C dangling bond (backed by three Si, a C adatom over a second-layer C) with added SH near the interface of SiO2 on the polar faces of 4H-SiC, 0.4 Å into the amorphous SiO2 from interface 1, the Si face, (0001), of 4H-SiC against SiO2 / r2SCAN (remark: one site in one model; the site was built around H, so may be tight; a lower structure may be missing; the passivant also bonds to other atoms; the defect moves or rebonds away from this site; not checked against measurements) / passivation reaction energy (negative if exothermic) exchanging atoms with orthorhombic S8 and H2 molecules (Fermi level at mid-gap of 4H-SiC) -0.64 eV / passivation energy ΔE$_{pass}$ with H$_2$S as precursor and 1/2 H$_2$ as by-product (negative = exothermic), E$_F$ at midgap of 4H-SiC -0.36 eV